Calculated properties

* BaNbF6 in R-3m: HSE06 calculated least direct gap 2.33 eV